{"formula": "unsupported 5-cation-layer Hf0.5Zr0.5O2 (-111) slab cleaved from the monoclinic P21/c phase", "case": "Hf and Zr in alternate planes, with 1 HCl taken up on each face per 44 Å² cell", "xc": "r2SCAN+rVV10", "remark": "not checked against measurements", "⟨d(Cl–cation)⟩ for surface Cl bound to 1 cation [Å]": 2.59, "Bader charge averaged over surface Cl atoms with 1 cation–Cl bond [e]": -0.73, "⟨M–O⟩ bond length of 3-coordinated surface O atoms [Å]": 2.12, "mean Bader charge qB of μ_3-O at the surface [e]": -1.31, "⟨M–O⟩ bond length of 4-coordinated surface O atoms [Å]": 2.18, "mean Bader charge qB of μ_4-O at the surface [e]": -1.34}
{"formula": "freestanding Al2O3 thin film with (100) surfaces and 6 cation layers derived from the bulk θ structure (C2/m)", "case": "indexed on a 11.8 × 2.9 × 5.6 Å cell, 2×1 cell, with 2 HCl taken up on each face per 33 Å² cell", "xc": "r2SCAN+rVV10", "remark": "not checked against measurements", "⟨d(Cl–cation)⟩ for surface Cl bound to 1 cation [Å]": 2.25, "Bader charge averaged over surface Cl atoms with 1 cation–Cl bond [e]": -0.77, "Bader charge averaged over surface ClH species that bind no cation [e]": -0.03, "⟨M–O⟩ bond length of 3-coordinated surface O atoms [Å]": 1.83, "mean Bader charge qB of μ_3-O at the surface [e]": -1.66, "⟨dM–OH⟩ for surface μ_3-OH [Å]": 2.04}
{"formula": "vacuum-separated HfO2 (110) slab containing 8 cation planes and constructed from the non-centrosymmetric orthorhombic structure (space group Pca2_1)", "case": "polar axis c, with 3 HCl taken up on each face per 36 Å² cell", "xc": "r2SCAN+rVV10", "remark": "not checked against measurements; some molecules are loosely bound and turn easily; sensitive to the arrangement of H", "mean bond length of Cl bound to 1 cation (at the face with the lower vacuum level) [Å]": 2.40, "mean Bader charge of Cl bound to 1 cation (at the face with the lower vacuum level) [e]": -0.64, "average bond length of 2-fold coordinated Cl at the surface with the lower vacuum level [Å]": 2.61, "average QTAIM atomic charge of Cl coordinated to 2 cations at the surface with the lower vacuum level [e]": -0.67, "average bond length of 3-fold coordinated O at the surface with the lower vacuum level [Å]": 2.07, "average QTAIM atomic charge of O coordinated to 3 cations at the surface with the lower vacuum level [e]": -1.30}
{"formula": "unsupported 5-cation-layer ZrO2 (111) slab cleaved from the monoclinic P21/c phase", "case": "with 1 HCl taken up on each face per 49 Å² cell", "xc": "r2SCAN+rVV10", "remark": "not checked against measurements", "⟨d(Cl–cation)⟩ for surface Cl bound to 1 cation [Å]": 2.50, "Bader charge averaged over surface Cl atoms with 1 cation–Cl bond [e]": -0.69, "⟨M–O⟩ bond length of 2-coordinated surface O atoms [Å]": 2.02, "mean Bader charge qB of μ_2-O at the surface [e]": -1.27, "⟨M–O⟩ bond length of 3-coordinated surface O atoms [Å]": 2.14, "mean Bader charge qB of μ_3-O at the surface [e]": -1.32}
{"formula": "substrate-free ultrathin film of anatase-type TiO2 (parent space group I41/amd, (100) orientation, 8 cation layers)", "case": "2×1 cell, with 4 HCl taken up on each face per 72 Å² cell", "xc": "r2SCAN+rVV10", "remark": "not checked against measurements", "⟨d(Cl–cation)⟩ for surface Cl bound to 1 cation [Å]": 2.27, "Bader charge averaged over surface Cl atoms with 1 cation–Cl bond [e]": -0.57, "⟨M–Cl⟩ bond length of 2-coordinated surface Cl atoms [Å]": 2.48, "mean Bader charge qB of μ_2-Cl at the surface [e]": -0.65, "⟨M–O⟩ bond length of 2-coordinated surface O atoms [Å]": 1.82, "mean Bader charge qB of μ_2-O at the surface [e]": -1.03}
{"formula": "(100) slab in vacuum with 8 cation layers cleaved from bulk rock-salt MgO (space group Fm-3m)", "case": "2×2 cell, with 2 HCl taken up on each face per 35 Å² cell", "xc": "r2SCAN+rVV10", "remark": "not checked against measurements; sensitive to the arrangement of H", "mean bond length of Cl bound to 1 cation (at the face with the higher vacuum level) [Å]": 2.35, "mean Bader charge of Cl bound to 1 cation (at the face with the higher vacuum level) [e]": -0.75, "mean bond distance from O to its 5 nearest-neighbor cations at the surface where the vacuum level is higher [Å]": 2.02, "mean QTAIM charge of O coordinated by 5 cations at the surface with the higher vacuum level [e]": -1.65, "average bond length d of OH with 5 cation neighbors on the higher-vacuum-level side [Å]": 2.17, "mean net charge per OH from Bader analysis (bound to 5 cations, higher-vacuum-level face) [e]": -0.96}